| Formula | Symmetry | Case | Theory | Result |
|---|---|---|---|---|
| Rb7TlCrMo7Sb8O48 | Cm, No. 8 | (010)-oriented surface, no spin | r2SCAN | valence band maximum below the vacuum level 6.6 eV |
| CsAgTe | Pmma, No. 51 | - | HSE06 | computed energy band gap 2.2 eV |
| BaCuSi | P213 | (110) surface | PBEsol | γ_surf 0.8 J/m^2 |
| PbSc4Hf2O12 | P-1, No. 2 | - | r2SCAN | total magnetic moment per atom 0.0 μ_B/atom |